Computed values

Calculations on the reaction Si-Si + NH3 → Si-NH2 + H-Si of one molecule with one Si-Si bond in hydrogenated amorphous SiC with 42 atomic percent hydrogen (simulated as Si40C44H60) (at one 2.33 Å bond picked as typical, with the attacked Si bonded to 1 H, 1 C and 2 Si, and the leaving Si to 3 C and 1 Si at angles of 99°, 103° and 114° to the bond, before the molecule comes) with r2SCAN+rVV10 (remark: the glass is a bond-switching model) yield a partial charge of the attacked silicon from Bader analysis of 1.09 e and a Bader charge q(Si) of the leaving atom of 2.09 e.

With r²SCAN, we obtain for a Ga atom (bonded to 4 O; 2.98 Å from the defect) at an O vacancy holding two H (charge +2; as one H on metal and a hydroxyl; the missing O was bonded to 2 Ga and 1 Zn; nearest metals Ga at 1.8 Å, Ga at 1.9 Å, Zn at 2.5 Å, Zn at 3.9 Å and Ga at 3.9 Å) in amorphous InGaZnO4 (a-InGaZnO4) (remark: not checked against measurements; a learned potential made the glass; without the cell's charged background, about 0.2 eV higher per unit of positive charge; with the core hole its sign may differ) an initial-state gallium 1s core-electron binding energy minus its mean value in the film without defects of -0.07 eV and a Ga 1s BE shift (initial state only, same atom, defective minus pristine) of 0.24 eV.

Calculations on the reaction Al(CH3)3(g) → Al(CH3)2* + CH3* (dissociative adsorption; Al(CH3)2 goes to the As atom and CH3 to the In atom) at two bonded surface atoms (bare In and bare As) on clean InAs(110) surface (1.57 nm² cell) with rev-vdW-DF2//r2SCAN+rVV10 (remark: not checked against measurements) yield an E_ads before reaction (negative = bound) of -0.99 eV and a reaction energy relative to the separated reactants of -0.80 eV.

With LDA, we obtain for a rutile TiO2 supercell (8 formula units) containing 1 interstitial Li plus 1 La substituting for Ti (lowest arrangement found, stress-free, space group P1, the ideal rutile cell's axes a ≤ b) (remark: the same calculation in r2SCAN+rVV10 missed its lab check; the rutile cell is partly reconstructed; the cell is polar, so this may be a frozen ferroelectric's response; undoped rutile TiO2 comes out much too soft) a soft phonon frequency for polarization along a of 257 cm^-1, a frequency of the b-polarised soft phonon of 257 cm^-1, an ω_soft (E ∥ c) of 114 cm^-1, a Δε_soft/ε_ion along a of 0.20, a proportion of the ionic dielectric response along b arising from the soft phonon of 0.33 and a proportion of the ionic dielectric response along c arising from the soft phonon of 0.16.

With a collision-limit estimate on PBE0-D3(BJ), we obtain for the gas-phase reaction SeMeCl → SeMe + Cl (remark: not checked against measurements) a log10(k∞,max/s⁻¹) at 200 °C of -12.9, a log10(k∞,max/s⁻¹) at 300 °C of -7.8 and a log10(k∞,max/s⁻¹) at 400 °C of -4.3.

With r2SCAN+rVV10, we obtain for a Cl atom (bonded to Ir of the surface; accepting an H bond from O) of reacted SiHCl3 (split into Cl2Si (on Ir and O), H (on O) and Cl (on Ir)) on Ir(111) surface with a 1/4 ML (2×2) oxygen overlayer in fcc hollow sites (coverage 0.98 per nm²) (remark: other products may be lower) a length of the Cl-Ir bond to the substrate of 2.36 Å, a H···acceptor distance of the hydrogen bond accepted from O of 2.10 Å and a height above the topmost non-hydrogen atom of the adsorbate-free surface of 1.1 Å.

Calculations on the reaction Ru(chd)(CO)3 → Ru(chd)(CO)2* + CO (Ru(chd)(CO)3 = tricarbonyl(1,3-cyclohexadiene)ruthenium) on hydroxylated m-ZrO2(-111) surface (4.5 bridging OH/nm²) (1.33 nm² cell) with r2SCAN+rVV10 (remark: not checked against measurements) yield a reaction energy with the products still adsorbed, referenced to the separated reactants of -0.08 eV, an overall reaction energy, separated reactants to separated products of 0.29 eV and an energy cost of desorbing the volatile by-product of 0.37 eV.

With r2SCAN with a full core hole, we obtain for an O atom (neighbours In at 2.11 Å (which has 5 O), In at 2.25 Å (6 O), In at 2.25 Å (5 O), In at 2.30 Å (5 O)) in In-Ga-Zn oxide (amorphous, 10:1:1 metal atomic ratio) (defect-free, quenched sample 4, 1 eV broadening, energy scale calibrated to ZnO's measured peak) (remark: not checked against measurements; a learned potential made the glass) an absolute height of the 1st of 3 peaks in the oxygen K-edge absorption spectrum of 1.22 Mb, an O K-edge XANES peak height (absolute cross section, 2nd of 3 peaks) of 0.84 Mb and an O K-edge XANES peak cross-section (peak 3 of 3) of 0.59 Mb.

With r²SCAN, we obtain for Hf0.5Zr0.5O2:Ce (Pca2₁, Ce on 6.25% of cation sites) ((111) film at -1% biaxial strain, one quasi-random Hf15Zr15Ce2O64 cell, uniform polarization reversal with oxygen crossing the cation planes, through Pbcm) (remark: the same calculation in r2SCAN+rVV10 missed its lab check; real films switch at far lower fields) an intrinsic Ec from the steepest slope of the path (forward) of 16.1 MV/cm and an intrinsic Ec from the steepest slope of the path (backward) of 16.0 MV/cm.

Calculations on an N atom (bonded to 2 C and Sn; one of 2 alike) of intact adsorbed Sn(NMe2)4 on bare Mo(110) surface (coverage 0.89 per nm²) with r2SCAN on r2SCAN+rVV10 geometries (remark: at best metastable, as a reacted form is lower) yield a Bader effective charge of nitrogen in the ground state of -1.28 e, a N Bader charge (core-hole state, incl. hole charge) of -1.20 e and an adsorbate Bader electron gain in the core-hole state (overstates charge transfer) of 0.66.

Calculations on SiHBr3 on the (110) surface of tungsten with RPBE//rev-vdW-DF2 (remark: the same calculation in rev-vdW-DF2 missed its lab check; some starts fell apart, so it may be short-lived) yield an adsorption energy E_ads (negative = bound) of 0.40 eV and a formation energy taking HBr(g), SiH4(g) and H2(g) as reference states of -1.65 eV.

Calculations on gaseous ZnMe(NEt2) (name: (diethylamido)(methyl)zinc) with ωB97M-V//ωB97X-D3(BJ) (remark: the ion is at best metastable) yield a Zn 4s character of the excess-electron orbital in the relaxed anion of 40 %, a C 2p character of the excess-electron orbital in the relaxed anion of 9 %, a C 2s character of the excess-electron orbital in the relaxed anion of 5 %, a N 2p character of the excess-electron orbital in the relaxed anion of 5 %, a fraction of the relaxed anion's excess-electron orbital outside the occupied free-atom shells of 36 % and a r.m.s. radius of the attached electron's orbital in the geometry-optimised anion of 2.5 Å.

Calculations on amorphous In-Mg-O (In:Mg = 5:1) with r²SCAN (remark: a learned potential made the glass; not checked against measurements) yield a proportion of In atoms with CN = 4 of 3 %, a proportion of In atoms with CN = 5 of 41 %, a proportion of In atoms with CN = 6 of 56 % and a proportion of In atoms with CN = 7 of 1 %.

Calculations on a freestanding (001)-oriented tetragonal HfO2 (P42/nmc) thin film with a thickness of 6 cation layers (indexed on a 3.6 × 3.6 × 5.2 Å cell, with 2 HF taken up on each face per 25 Å² cell) with r2SCAN+rVV10 (remark: not checked against measurements; it may have no barrier to the lower form; only metastable) yield a surface formation energy (mean of both faces, relative to the crystal and free HF at 0 K) of -0.55 J m⁻², an energy above the monoclinic bulk (space group P21/c), with HF referenced to the free molecule at 0 K of -16.8 meV per cation, a ΔE per adsorbed HF with respect to the clean film (negative when adsorption is favored) of -1.842 eV and an E_rel with respect to the lowest minimum located for this film of 128 meV per cation.

Calculations on As on Ge's site next to a vacancy of Ge in rutile GeO2 (P42/mnm) (in its lowest form at each charge) with HSE06 (remark: the supercell may bias an open shell's anisotropy; not checked against measurements) yield a linear strain dependence of the formation energy under in-plane biaxial tension on (001), defect charge -2, Fermi level pinned at the valence band edge of -162 meV/%, a lowest slope of formation energy vs. tensile strain among defect orientations, uniaxial stress along [100], charge -2, Fermi level at the valence band maximum of -56 meV/% and a strain coefficient of the formation energy (tension positive) for uniaxial loading along [100] with free lateral relaxation, most positive over orientations, charge -2, Fermi level at EV of -33 meV/%.

Calculations on antipolar orthorhombic (Pbca) ZrO2 with Yb on 6.25% of the cation sites and compensating vacancies on 1.56% of the O sites (stress-free, one quasi-random Zr30Yb2O63 cell) with PBEsol (remark: not checked against measurements; 4f levels left out) yield a computed energy band gap (counting any defect levels) of 3.41 eV.

With transition-state theory on optB88-vdW//r2SCAN+rVV10, we obtain for bis(ethylbenzene)molybdenum adsorbed on a full inhibitor layer of acetic acid (bound by AcOH + OH* → C2H3O2* + H2O; 5.4 per nm²), less one molecule per cell, on a-Al2O3 with a surface OH coverage of 7.2 per nm² (1.11 nm² cell, gas at 10 Pa) (remark: not checked against measurements; one patch of a glass that a learned potential made; the reference layer relaxed to a lower form; the slab has a lower form; with estimated vibrations) a log10 θ_mol,eq (fractional, non-reactive) at 250 °C of -6.3.

Calculations on Al(C2H5)Cl* → AlCl* + C2H5* on Al/Ir-terminated IrAl(110) with harmonic transition-state theory on optB88-vdW//rev-vdW-DF2 (remark: the same calculation in rev-vdW-DF2 missed its lab check on barriers) yield a log10 of the rate constant of the forward reaction in s⁻¹ at 200 °C of 5.2, a log10 of the rate constant of the forward reaction in s⁻¹ at 300 °C of 6.5, a log10 of the rate constant of the forward reaction in s⁻¹ at 400 °C of 7.3 and a log10(k_rev/s⁻¹) at 300 °C, per site at unit coverages of 5.4.

With dielectric-dependent range-separated hybrid r2SCAN, we obtain for Ag-for-S substitution in a freestanding 2H-phase MoS2 monolayer a lowest-energy charge state for a mid-gap Fermi level of 0.00 e, a stable charge state, max. of 1 e and a lower limit of the stable charge-state range of -1 e.

With r2SCAN ΔSCF on r2SCAN+rVV10 geometries, we obtain for a C atom (in C8H20MoN3; bonded to N and 3 C; one of 2 alike) of the adsorbed product of the step O-Mo(NtBu)2(NMe2)* + NH3 → O-Mo(NtBu)2(NH2)* + HNMe2 (earlier: Mo(NtBu)2(NMe2)2 binds at O-H and loses NMe2 as HNMe2) on α-cristobalite SiO2(101) with 4.9 single silanols per nm² (coverage 0.61 per nm²) (remark: its lab check passed, but had no case like this; the product may have lower forms) a binding energy Eb of the carbon 1s level with respect to the vacuum level of the surface without adsorbates (calibrated to one measured line) of 291.46 eV.

Calculations on the Σ35 (513)[11-2] symmetric tilt grain boundary in bcc Ta with r²SCAN (remark: not checked against measurements; may depend on the cell's size) yield a separation energy per unit area with respect to the crystal's relaxed free surfaces of 4.08 J m⁻².

Calculations on an O atom (bonded to 2 Ga and 1 Zn; 3.82 Å from the defect) at interstitial H (charge +1; as a hydroxyl; nearest metals Ga at 2.4 Å, In at 2.6 Å, In at 2.7 Å, In at 2.9 Å and In at 3.0 Å) in In-Ga-Zn oxide (amorphous, 1:2:1 metal atomic ratio) with r²SCAN (remark: not checked against measurements; a learned potential made the glass; without the cell's charged background, about 0.2 eV higher per unit of positive charge; with the core hole its sign may differ) yield an initial-state oxygen 1s core-electron binding energy minus its mean value in the film without defects of 0.33 eV and an O 1s BE shift (initial state only, same atom, defective minus pristine) of 0.02 eV.

Calculations on Ni_Au at the (111) CTB in Au (No. 225) with RPBE on r2SCAN geometries (remark: not checked against measurements) yield a ΔE_seg (site adjacent to the fault plane, nearest position, negative = segregation favored) of 0.040 eV and a segregation energy at the lowest-energy site near the fault (negative = bound) of 0.023 eV.

Calculations on the reaction Ga (second layer) + Si (top layer) → Ga (top layer) + Si (second layer) (direct exchange between the top two layers; the two bonded atoms swap places directly, with no adatom or vacancy to help) on 2×1-reconstructed clean Si(001) (2.36 nm² cell) with r2SCAN+rVV10 (remark: a bare dimer is flat rather than buckled in some state; its electronic state is in doubt) yield a ZPVE correction to the activation barrier of -0.04 eV.

With HSE06 + transition-state theory with a kT/h prefactor, we obtain for an O vacancy near the interface of SiO2 on Si0.75Ge0.25(001) strained to Si (0.9 Å into the Si0.75Ge0.25 from interface 1, total charge +1, reaction: Si-H-Si → Si-Si + H on a nearby anion) (remark: one path at one site in one model; not checked against measurements) a log10 of the ZPE-corrected forward rate constant in s⁻¹ at 125 °C of -8.7, a log10 of the ZPE-corrected forward rate constant in s⁻¹ at 400 °C of 0.4, a log10(k_rev/s⁻¹) with zero-point energy correction at 125 °C of 2.4 and a log10(k_rev/s⁻¹) with zero-point energy correction at 400 °C of 6.9.

With ωB97X-D3(BJ), we obtain for gaseous GeH2(PH3)⁻ (doublet, in loosely held pieces, anion of: dihydrido(phosphine)germanium) a shortest germanium–hydrogen distance of 1.616 Å and a Ge–P separation of 4.027 Å.

With rev-vdW-DF2, we obtain for Ru(C6H6) on the (0001) surface of ruthenium a nearest-neighbor distance from adsorbate Ru to surface Ru of 2.50 Å, a maximum Ru-C bond length within the adsorbate of 2.29 Å and a C–C bond length in the adsorbate of 1.42 Å.

Calculations on an O atom (of a hydroxyl; neighbours Zn at 2.12 Å (which has 4 O), In at 2.22 Å (6 O), In at 2.23 Å (5 O); H at 0.975 Å; 0.97 Å from the defect) at interstitial H (charge +1; as a hydroxyl; nearest metals In at 2.5 Å, Zn at 2.6 Å, In at 2.8 Å, In at 2.8 Å and Zn at 2.8 Å) in In-Ga-Zn oxide (amorphous, 3:1:1 metal atomic ratio) with HSE06 ΔSCF on r2SCAN geometries (remark: a learned potential made the glass; includes a lasting rearrangement of the glass; without the cell's charged background, about 0.2 eV higher per unit of positive charge) yield an O 1s core-level binding energy shift relative to the O average in the defect-free film of 1.66 eV.

With r2SCAN+rVV10//rev-vdW-DF2, we obtain for SiH2I2/TiSi(210) (Si termination, lattice parameters b < c < a) (remark: the same calculation in rev-vdW-DF2 missed its lab check; some starts fell apart, so it may be short-lived) an adsorption energy E_ads (negative = bound) of -2.03 eV and a formation energy taking HI(g), SiH4(g) and H2(g) as reference states of -3.44 eV.

Calculations on an O atom (bonded to 3 In and 1 Ga at 1.97 to 2.26 Å) in amorphous In-Ga-O with In:Ga = 1:1 (defect-free, quenched sample 4) with HSE06 on r2SCAN geometries (remark: such values missed their lab check; a learned potential made the glass) yield a C_Q(¹⁷O) of 2.47 MHz.

Calculations on one Ag atom on free-standing graphene with a single C vacancy with rev-vdW-DF2 on r2SCAN+rVV10 geometries (remark: not checked against measurements) yield an Eb for penetration through the sheet, from the landing site of 2.94 eV and an energy barrier for passing through the monolayer from its lowest-energy site of 2.86 eV.

With HSE06 on r2SCAN geometries, we obtain for an In atom (neighbours O at 2.03, 2.11, 2.15, 2.27, 2.44 and 2.52 Å; nearest metal Zn at 3.27 Å; 2.04 Å from the defect) at an O vacancy (charge +2; the missing O was bonded to 3 In and 2 Zn; nearest metals In at 2.0 Å, In at 2.4 Å, Zn at 2.5 Å, Zn at 2.7 Å and In at 2.7 Å) in amorphous In-Zn-O with In:Zn = 1:1 (remark: such values missed their lab check, which had only other elements; a learned potential made the glass) a ¹¹⁵In nuclear quadrupole coupling constant (C_Q) of -358 MHz and an EFG tensor asymmetry of 0.60.